DFT results

Compound  Functional  Remark  Result
amorphous Zn47Sn37Ga16 oxide  r2SCAN+rVV10  a learned potential made the glass  vibrational specific heat (harmonic, T = 500 K) 0.505 kJ/(kg K); vibrational specific heat (harmonic, T = 600 K) 0.520 kJ/(kg K)
S59Ge41 glass  r2SCAN+rVV10  a learned potential made the glass  vibrational specific heat (harmonic, T = 500 K) 0.492 kJ/(kg K); vibrational specific heat (harmonic, T = 600 K) 0.498 kJ/(kg K)
Hf0.64Sr0.22Sc0.14O1.29N0.28 glass  r2SCAN+rVV10  a learned potential made the glass  vibrational specific heat (harmonic, T = 500 K) 0.352 kJ/(kg K); vibrational specific heat (harmonic, T = 600 K) 0.363 kJ/(kg K)
Te43Ge40As10S7 glass  r2SCAN+rVV10  a learned potential made the glass  vibrational specific heat (harmonic, T = 100 K) 0.196 kJ/(kg K); vibrational specific heat (harmonic, T = 150 K) 0.228 kJ/(kg K); vibrational specific heat (harmonic, T = 200 K) 0.243 kJ/(kg K); vibrational specific heat (harmonic, T = 250 K) 0.251 kJ/(kg K); vibrational specific heat (harmonic, T = 300 K) 0.255 kJ/(kg K); vibrational specific heat (harmonic, T = 400 K) 0.260 kJ/(kg K)
SiO2-B2O3-Li2O glass (molar ratio 79.5:15.1:5.4)  r2SCAN+rVV10  a learned potential made the glass; the cells have voids  vibrational specific heat (harmonic, T = 500 K) 1.05 kJ/(kg K); vibrational specific heat (harmonic, T = 600 K) 1.13 kJ/(kg K)
B40W60 glass  DFT (r2SCAN)  a learned potential made the glass  vibrational specific heat (harmonic, T = 500 K) 0.199 kJ/(kg K); vibrational specific heat (harmonic, T = 600 K) 0.204 kJ/(kg K)
amorphous Ta58Nb28Hf14 oxide  r2SCAN+rVV10  a learned potential made the glass  vibrational specific heat (harmonic, T = 500 K) 0.386 kJ/(kg K); vibrational specific heat (harmonic, T = 600 K) 0.400 kJ/(kg K)
Ni44Pt31B18P7 glass  DFT (r2SCAN)  a learned potential made the glass  vibrational specific heat (harmonic, T = 500 K) 0.263 kJ/(kg K); vibrational specific heat (harmonic, T = 600 K) 0.267 kJ/(kg K)
H40N20O10Si30 glass (2.102 g/cm3)  r2SCAN+rVV10  a learned potential made the glass  vibrational specific heat (harmonic, T = 500 K) 1.25 kJ/(kg K); vibrational specific heat (harmonic, T = 600 K) 1.36 kJ/(kg K)
amorphous Ge21As9Se70  r2SCAN+rVV10  a learned potential made the glass  vibrational specific heat (harmonic, T = 500 K) 0.316 kJ/(kg K); vibrational specific heat (harmonic, T = 600 K) 0.318 kJ/(kg K)
Nb2O5-doped Al2O3 glass (11 mol% Nb2O5)  r2SCAN+rVV10  a learned potential made the glass  vibrational specific heat (harmonic, T = 100 K) 0.208 kJ/(kg K); vibrational specific heat (harmonic, T = 150 K) 0.366 kJ/(kg K); vibrational specific heat (harmonic, T = 200 K) 0.505 kJ/(kg K); vibrational specific heat (harmonic, T = 250 K) 0.620 kJ/(kg K); vibrational specific heat (harmonic, T = 300 K) 0.710 kJ/(kg K); vibrational specific heat (harmonic, T = 400 K) 0.833 kJ/(kg K)
Se49Sb34Ge17 glass  r2SCAN+rVV10  a learned potential made the glass  vibrational specific heat (harmonic, T = 100 K) 0.202 kJ/(kg K); vibrational specific heat (harmonic, T = 150 K) 0.233 kJ/(kg K); vibrational specific heat (harmonic, T = 200 K) 0.248 kJ/(kg K); vibrational specific heat (harmonic, T = 250 K) 0.255 kJ/(kg K); vibrational specific heat (harmonic, T = 300 K) 0.259 kJ/(kg K); vibrational specific heat (harmonic, T = 400 K) 0.264 kJ/(kg K)
Si0.53B0.25Sr0.22O0.79N0.57 glass  r2SCAN+rVV10  a learned potential made the glass  vibrational specific heat (harmonic, T = 500 K) 0.806 kJ/(kg K); vibrational specific heat (harmonic, T = 600 K) 0.858 kJ/(kg K)
Hf0.59Al0.41O0.79N0.67 glass  r2SCAN+rVV10  a learned potential made the glass  vibrational specific heat (harmonic, T = 100 K) 0.121 kJ/(kg K); vibrational specific heat (harmonic, T = 150 K) 0.185 kJ/(kg K); vibrational specific heat (harmonic, T = 200 K) 0.239 kJ/(kg K); vibrational specific heat (harmonic, T = 250 K) 0.282 kJ/(kg K); vibrational specific heat (harmonic, T = 300 K) 0.315 kJ/(kg K); vibrational specific heat (harmonic, T = 400 K) 0.359 kJ/(kg K)
Fe50Ni33P17 glass  DFT (r2SCAN)  a learned potential made the glass  vibrational specific heat (harmonic, T = 500 K) 0.458 kJ/(kg K); vibrational specific heat (harmonic, T = 600 K) 0.463 kJ/(kg K)
TiO2-Ta2O5-Nb2O5-BaO glass (molar ratio 73.5:16.9:3.6:6)  r2SCAN+rVV10  a learned potential made the glass  vibrational specific heat (harmonic, T = 100 K) 0.178 kJ/(kg K); vibrational specific heat (harmonic, T = 150 K) 0.274 kJ/(kg K); vibrational specific heat (harmonic, T = 200 K) 0.350 kJ/(kg K); vibrational specific heat (harmonic, T = 250 K) 0.408 kJ/(kg K); vibrational specific heat (harmonic, T = 300 K) 0.452 kJ/(kg K); vibrational specific heat (harmonic, T = 400 K) 0.508 kJ/(kg K)
amorphous Al40Sn40In20 oxide  r2SCAN+rVV10  a learned potential made the glass  vibrational specific heat (harmonic, T = 500 K) 0.542 kJ/(kg K); vibrational specific heat (harmonic, T = 600 K) 0.564 kJ/(kg K)
Si0.68Ca0.2B0.12O0.54N0.8 glass  r2SCAN+rVV10  a learned potential made the glass  vibrational specific heat (harmonic, T = 100 K) 0.230 kJ/(kg K); vibrational specific heat (harmonic, T = 150 K) 0.380 kJ/(kg K); vibrational specific heat (harmonic, T = 200 K) 0.511 kJ/(kg K); vibrational specific heat (harmonic, T = 250 K) 0.622 kJ/(kg K); vibrational specific heat (harmonic, T = 300 K) 0.716 kJ/(kg K); vibrational specific heat (harmonic, T = 400 K) 0.856 kJ/(kg K)
Ge45Se37Sb18 glass  r2SCAN+rVV10  a learned potential made the glass  vibrational specific heat (harmonic, T = 500 K) 0.292 kJ/(kg K); vibrational specific heat (harmonic, T = 600 K) 0.294 kJ/(kg K)
SiO2-B2O3-P2O5 glass (molar ratio 66.7:23.3:10)  r2SCAN+rVV10  a learned potential made the glass  vibrational specific heat (harmonic, T = 500 K) 1.03 kJ/(kg K); vibrational specific heat (harmonic, T = 600 K) 1.11 kJ/(kg K)
Si0.27C0.48N0.1H0.15 glass (2.221 g/cm3)  r2SCAN+rVV10  a learned potential made the glass  vibrational specific heat (harmonic, T = 500 K) 1.16 kJ/(kg K); vibrational specific heat (harmonic, T = 600 K) 1.27 kJ/(kg K)
Ge48Te38Sb14 glass  r2SCAN+rVV10  a learned potential made the glass  vibrational specific heat (harmonic, T = 100 K) 0.188 kJ/(kg K); vibrational specific heat (harmonic, T = 150 K) 0.216 kJ/(kg K); vibrational specific heat (harmonic, T = 200 K) 0.229 kJ/(kg K); vibrational specific heat (harmonic, T = 250 K) 0.236 kJ/(kg K); vibrational specific heat (harmonic, T = 300 K) 0.239 kJ/(kg K); vibrational specific heat (harmonic, T = 400 K) 0.243 kJ/(kg K)
amorphous Ti90Bi10 oxide  r2SCAN+rVV10  a learned potential made the glass  vibrational specific heat (harmonic, T = 100 K) 0.213 kJ/(kg K); vibrational specific heat (harmonic, T = 150 K) 0.339 kJ/(kg K); vibrational specific heat (harmonic, T = 200 K) 0.440 kJ/(kg K); vibrational specific heat (harmonic, T = 250 K) 0.516 kJ/(kg K); vibrational specific heat (harmonic, T = 300 K) 0.572 kJ/(kg K); vibrational specific heat (harmonic, T = 400 K) 0.644 kJ/(kg K)
amorphous B58Si18Y18Zn6 oxide  r2SCAN+rVV10  a learned potential made the glass  vibrational specific heat (harmonic, T = 500 K) 0.867 kJ/(kg K); vibrational specific heat (harmonic, T = 600 K) 0.927 kJ/(kg K)
Te60Ge28Se12 glass  r2SCAN+rVV10  a learned potential made the glass  vibrational specific heat (harmonic, T = 500 K) 0.232 kJ/(kg K); vibrational specific heat (harmonic, T = 600 K) 0.232 kJ/(kg K)
In0.6Sn0.35Ga0.05O1.675 glass  r2SCAN+rVV10  a learned potential made the glass  vibrational specific heat (harmonic, T = 100 K) 0.163 kJ/(kg K); vibrational specific heat (harmonic, T = 150 K) 0.238 kJ/(kg K); vibrational specific heat (harmonic, T = 200 K) 0.295 kJ/(kg K); vibrational specific heat (harmonic, T = 250 K) 0.338 kJ/(kg K); vibrational specific heat (harmonic, T = 300 K) 0.368 kJ/(kg K); vibrational specific heat (harmonic, T = 400 K) 0.407 kJ/(kg K)
amorphous Si76Zr24 oxynitride with 25% N  r2SCAN+rVV10  a learned potential made the glass  vibrational specific heat (harmonic, T = 500 K) 0.786 kJ/(kg K); vibrational specific heat (harmonic, T = 600 K) 0.834 kJ/(kg K)
TiO2-doped HfO2 glass (21 mol% TiO2)  r2SCAN+rVV10  a learned potential made the glass  vibrational specific heat (harmonic, T = 100 K) 0.125 kJ/(kg K); vibrational specific heat (harmonic, T = 150 K) 0.189 kJ/(kg K); vibrational specific heat (harmonic, T = 200 K) 0.240 kJ/(kg K); vibrational specific heat (harmonic, T = 250 K) 0.279 kJ/(kg K); vibrational specific heat (harmonic, T = 300 K) 0.307 kJ/(kg K); vibrational specific heat (harmonic, T = 400 K) 0.343 kJ/(kg K)
Bi2O3-doped Ta2O5 glass (24 mol% Bi2O3)  r2SCAN+rVV10  a learned potential made the glass  vibrational specific heat (harmonic, T = 500 K) 0.323 kJ/(kg K); vibrational specific heat (harmonic, T = 600 K) 0.334 kJ/(kg K)
amorphous Si57Al43 oxide  r2SCAN+rVV10  a learned potential made the glass  vibrational specific heat (harmonic, T = 500 K) 0.988 kJ/(kg K); vibrational specific heat (harmonic, T = 600 K) 1.05 kJ/(kg K)
As34Se23S22Ag21 glass  r2SCAN+rVV10  a learned potential made the glass  vibrational specific heat (harmonic, T = 500 K) 0.333 kJ/(kg K); vibrational specific heat (harmonic, T = 600 K) 0.335 kJ/(kg K)
Al2O3-HfO2 glass (molar ratio 42.9:57.1)  r2SCAN+rVV10  a learned potential made the glass  vibrational specific heat (harmonic, T = 100 K) 0.139 kJ/(kg K); vibrational specific heat (harmonic, T = 150 K) 0.226 kJ/(kg K); vibrational specific heat (harmonic, T = 200 K) 0.301 kJ/(kg K); vibrational specific heat (harmonic, T = 250 K) 0.360 kJ/(kg K); vibrational specific heat (harmonic, T = 300 K) 0.406 kJ/(kg K); vibrational specific heat (harmonic, T = 400 K) 0.467 kJ/(kg K)